Calculated properties

At the harmonic transition-state theory on optB88-vdW//rev-vdW-DF2 level, the reaction SiFI3* → SiFI2* + I* on Si-terminated HfSi(210) (axes b < c < a) (remark: the same calculation in rev-vdW-DF2 missed its lab check on barriers; an adsorbate has partly split; it probably has a faster way to split; no saddle, as the path falls straight to the products) shows a log10 of the forward rate coefficient in s⁻¹ at 200 °C of 11.0, a log10 of the forward rate coefficient in s⁻¹ at 300 °C of 11.2 and a log10 of the forward rate coefficient in s⁻¹ at 400 °C of 11.3.
At the harmonic transition-state theory on rev-vdW-DF2 level, the elementary step Ir(CH2CHCH2)3* → Ir(CH2CHCH2)2* + CH2CHCH2* over Ir(111) in the presence of 3.7 preadsorbed CH3C species per nm² (slab area 1.61 × 10⁻¹⁴ cm² per cell) (remark: this method missed its lab check on clean surfaces' barriers) shows a log10 of the forward rate coefficient in s⁻¹ at 200 °C of 1.8, a log10 of the forward rate coefficient in s⁻¹ at 300 °C of 3.8, a log10 of the forward rate coefficient in s⁻¹ at 400 °C of 5.2, a log₁₀(k_−1/s⁻¹), reverse step, per site with θ = 1 for each reacting adsorbate, T = 300 °C of -19.1 and a log10(reaction probability per collision from the gas) at 300 °C, site blocking by the layer ignored of -7.6.
According to harmonic transition-state theory on RPBE//rev-vdW-DF2, the dissociation of adsorbed HCN into adsorbed CN and H on Rh(100) has a log10 of the forward rate coefficient in s⁻¹ at 200 °C of 7.4, a log10 of the forward rate coefficient in s⁻¹ at 300 °C of 8.5, a log10 of the forward rate coefficient in s⁻¹ at 400 °C of 9.2, a log₁₀(k_−1/s⁻¹), reverse step, per site with θ = 1 for each reacting adsorbate, T = 300 °C of 6.4 and a base-10 logarithm of the reactive sticking coefficient at 300 °C of 0.0.
According to harmonic transition-state theory on rev-vdW-DF2, the dissociation of adsorbed CCHCHCHO into adsorbed CHCHCHC and O on Pt(111) (remark: this method missed its lab check on barriers) has a log10 of the forward rate coefficient in s⁻¹ at 200 °C of -3.5, a log10 of the forward rate coefficient in s⁻¹ at 300 °C of -0.6, a log10 of the forward rate coefficient in s⁻¹ at 400 °C of 1.4 and a log₁₀(k_−1/s⁻¹), reverse step, per site with θ = 1 for each reacting adsorbate, T = 300 °C of 3.6.
According to harmonic transition-state theory on RPBE//rev-vdW-DF2, the reaction AlH2F* → AlH2* + F* on Al-terminated D023-ZrAl3(110) has a log10 of the forward rate coefficient in s⁻¹ at 200 °C of 8.2, a log10 of the forward rate coefficient in s⁻¹ at 300 °C of 9.0, a log10 of the forward rate coefficient in s⁻¹ at 400 °C of 9.6, a log₁₀(k_−1/s⁻¹), reverse step, per site with θ = 1 for each reacting adsorbate, T = 300 °C of 10.6 and a base-10 logarithm of the reactive sticking coefficient at 300 °C of 0.0.
At the harmonic transition-state theory on rev-vdW-DF2 level, CH3NC(CH3)NCH2* → CH3CNCH3* + CH2N* on Al-terminated Ni2Al3(10-11) (remark: this method missed its lab check on barriers; a much lower path may exist) shows a log10 of the forward rate coefficient in s⁻¹ at 200 °C of -0.7, a log10 of the forward rate coefficient in s⁻¹ at 300 °C of 1.7, a log10 of the forward rate coefficient in s⁻¹ at 400 °C of 3.3, a log₁₀(k_−1/s⁻¹), reverse step, per site with θ = 1 for each reacting adsorbate, T = 300 °C of -1.2 and a base-10 logarithm of the reactive sticking coefficient at 300 °C of 0.0.
At the harmonic transition-state theory on optB88-vdW//rev-vdW-DF2 level, the reaction AlH2(N(CH3)2)* → AlH2* + N(CH3)2* on Al/Ru-terminated RuAl(110) (remark: the same calculation in rev-vdW-DF2 missed its lab check on barriers) shows a log10 of the forward rate coefficient in s⁻¹ at 200 °C of 0.7, a log10 of the forward rate coefficient in s⁻¹ at 300 °C of 2.5, a log10 of the forward rate coefficient in s⁻¹ at 400 °C of 3.8, a log₁₀(k_−1/s⁻¹), reverse step, per site with θ = 1 for each reacting adsorbate, T = 300 °C of 11.0 and a base-10 logarithm of the reactive sticking coefficient at 300 °C of 0.0.
According to harmonic transition-state theory on rev-vdW-DF2, the Si2H6* → 2 SiH3* reaction on silicon-terminated tetragonal MoSi2(112) precovered with 4.8 chlorine atoms per nm² (slab area 1.24 × 10⁻¹⁴ cm² per cell) (remark: this method missed its lab check on clean surfaces' barriers; the surface itself rearranges; the layer rearranges into a higher form than its reference, and a lower one may exist; DFT didn't follow the whole path; further bonds break past the saddle) has a log10 of the forward rate coefficient in s⁻¹ at 200 °C of 3.0, a log10 of the forward rate coefficient in s⁻¹ at 300 °C of 4.5, a log10 of the forward rate coefficient in s⁻¹ at 400 °C of 5.5, a log₁₀(k_−1/s⁻¹), reverse step, per site with θ = 1 for each reacting adsorbate, T = 300 °C of 0.3 and a log10(reaction probability per collision from the gas) at 300 °C, site blocking by the layer ignored of -9.2.
At the harmonic transition-state theory on optB88-vdW//rev-vdW-DF2 level, the reaction Ni(dmap)2* → Ni(dmap)* + dmap* on Ni/Si-terminated NiSi(111) precovered with 5.2 Cl per nm² (1.54 nm² cell, dmap: 1-dimethylamino-2-propoxide) (remark: the same calculation in rev-vdW-DF2 missed its lab check on clean surfaces' barriers; the layer rearranges into a higher form than its reference, and a lower one may exist; the search may have missed a lower arrangement of the layer; a lower path may have been missed; may be too fast, as any rise to the separated fragments isn't counted) shows a log10 of the forward rate coefficient in s⁻¹ at 200 °C of 9.5, a log10 of the forward rate coefficient in s⁻¹ at 300 °C of 10.1, a log10 of the forward rate coefficient in s⁻¹ at 400 °C of 10.6 and a log10(reaction probability per collision from the gas) at 300 °C, site blocking by the layer ignored of 0.0.
According to harmonic transition-state theory on RPBE//rev-vdW-DF2, the reaction Al(CH3CH(CH2)CH3)2Cl* → Al(CH3CH(CH2)CH3)2* + Cl* on Al-terminated NiAl(100) has a log10 of the forward rate coefficient in s⁻¹ at 200 °C of 11.4, a log10 of the forward rate coefficient in s⁻¹ at 300 °C of 11.7, a log10 of the forward rate coefficient in s⁻¹ at 400 °C of 11.9, a log₁₀(k_−1/s⁻¹), reverse step, per site with θ = 1 for each reacting adsorbate, T = 300 °C of 8.7 and a base-10 logarithm of the reactive sticking coefficient at 300 °C of -0.6.
At the harmonic transition-state theory on optB88-vdW//rev-vdW-DF2 level, the reaction Ti(N(CH3)2)3(Cp)* → Ti(N(CH3)2)3* + (Cp)* on Si-terminated C54-TiSi2(111) precovered with 8.8 Si per nm² (1.82 nm² cell) (remark: the same calculation in rev-vdW-DF2 missed its lab check on clean surfaces' barriers; the search may have missed a lower arrangement of the layer; may be too fast, as any rise to the separated fragments isn't counted) shows a log10 of the forward rate coefficient in s⁻¹ at 200 °C of 1.6, a log10 of the forward rate coefficient in s⁻¹ at 300 °C of 3.9, a log10 of the forward rate coefficient in s⁻¹ at 400 °C of 5.4 and a base-10 logarithm of the reactive sticking coefficient at 300 °C of -3.6.
At the harmonic transition-state theory on r2SCAN+rVV10//rev-vdW-DF2 level, the reaction Ru(C6H6)(chd)* → Ru(chd)* + C6H6* on Ru(10-15) precovered with 11.8 H per nm² (1.69 nm² cell, chd: 1,3-cyclohexadiene) (remark: the same calculation in rev-vdW-DF2 missed its lab check on clean surfaces' barriers; an adsorbate's ring lies on the surface, and has nearly left its metal; may be too fast, as any rise to the separated fragments isn't counted) shows a log10 of the forward rate coefficient in s⁻¹ at 200 °C of 8.4, a log10 of the forward rate coefficient in s⁻¹ at 300 °C of 9.3 and a log10 of the forward rate coefficient in s⁻¹ at 400 °C of 10.0.
At the harmonic transition-state theory on r2SCAN+rVV10//rev-vdW-DF2 level, the reaction CH3C(CH2)CH3* → CH3C(CH)CH3* + H* on Ni(111) (remark: the same calculation in rev-vdW-DF2 missed its lab check on barriers) shows a log10 of the forward rate coefficient in s⁻¹ at 200 °C of 8.0, a log10 of the forward rate coefficient in s⁻¹ at 300 °C of 8.9, a log10 of the forward rate coefficient in s⁻¹ at 400 °C of 9.6, a log₁₀(k_−1/s⁻¹), reverse step, per site with θ = 1 for each reacting adsorbate, T = 300 °C of 8.1 and a base-10 logarithm of the reactive sticking coefficient at 300 °C of 0.0.
According to harmonic transition-state theory on rev-vdW-DF2, N₂H₄* dissociation to NH₂NH* + H* on Cl/Mo(110) with 5.3 Cl atoms/nm² (A = 1.12 nm²) (remark: this method missed its lab check on clean surfaces' barriers; the layer rearranges into a higher form than its reference, and a lower one may exist) has a log10 of the forward rate coefficient in s⁻¹ at 200 °C of 7.7, a log10 of the forward rate coefficient in s⁻¹ at 300 °C of 8.7, a log10 of the forward rate coefficient in s⁻¹ at 400 °C of 9.3 and a log₁₀(k_−1/s⁻¹), reverse step, per site with θ = 1 for each reacting adsorbate, T = 300 °C of 0.0.
At the harmonic transition-state theory on rev-vdW-DF2 level, the reaction Co(iPr-dad)2* → Co(iPr-dad)* + iPr-dad* on Co/Si-terminated CoSi2(110) (iPr-dad: 1,4-diisopropyl-1,4-diazabutadiene) (remark: this method missed its lab check on barriers) shows a log10 of the forward rate coefficient in s⁻¹ at 200 °C of 5.1, a log10 of the forward rate coefficient in s⁻¹ at 300 °C of 6.2, a log10 of the forward rate coefficient in s⁻¹ at 400 °C of 6.9, a log₁₀(k_−1/s⁻¹), reverse step, per site with θ = 1 for each reacting adsorbate, T = 300 °C of -27.6 and a base-10 logarithm of the reactive sticking coefficient at 300 °C of -0.7.
According to harmonic transition-state theory on optB88-vdW//rev-vdW-DF2, the reaction Hf(CH3O)(MeCp)2(CH3)* → Hf(CH3O)(MeCp)2(CH2)* + H* on Hf/N-terminated HfN(100) (remark: the same calculation in rev-vdW-DF2 missed its lab check on barriers) has a log10 of the forward rate coefficient in s⁻¹ at 200 °C of 2.8, a log10 of the forward rate coefficient in s⁻¹ at 300 °C of 4.6, a log10 of the forward rate coefficient in s⁻¹ at 400 °C of 5.8, a log₁₀(k_−1/s⁻¹), reverse step, per site with θ = 1 for each reacting adsorbate, T = 300 °C of 4.7 and a base-10 logarithm of the reactive sticking coefficient at 300 °C of 0.0.